First-principles data

## BaCu2GeS3Se [P1, no. 1], (100) plane strained biaxially by +1%
r²SCAN0 results
calculated band gap: 2.87 eV

## wolframite-type ScTaO4, (010) plane strained biaxially by -0.75%
DFT-PBEsol results
calculated band gap: 4.15 eV

## MoIrGe [F-43m, no. 216]
HISS+SOC results
calculated band gap: 0.00 eV

## Cu2CdTiS2Se2 [Fmm2, no. 42]
hybrid DFT (HSE06) results
calculated band gap: 1.50 eV

## AuSnBi [F-43m, no. 216]
hybrid DFT (HSE06) results
calculated band gap: 0.00 eV

## β-AgAlO2
evGW@r²SCAN results
calculated band gap: 3.10 eV
measured: band gap 2.95 eV (orthorhombic β)

## Cs2P2SO5 [Imm2, no. 44]
hybrid DFT (HSE06) results
calculated band gap: 5.57 eV

## PdTeO3 [P21/m, no. 11], (001) plane strained biaxially by +1%
DD-r²SCANH results
calculated band gap: 2.42 eV

## Co2PtNiAlSi [I212121, no. 24], (100) plane strained biaxially by -1.5%
LAK results
calculated band gap: 0.00 eV

## BaAl2Se2Te2 [Cccm, no. 66], [100] axis strained uniaxially by -1%
DD-r²SCANH+SOC results
calculated band gap: 3.40 eV

## K2SnF6 [P-31m, no. 162]
AM05 results
calculated band gap: 5.66 eV

## Na2SiSeO6 [R3], +2.25% biaxial strain in the (11-20) plane, other dimensions held
GW (G0W0 from r²SCAN) results
calculated band gap: 5.64 eV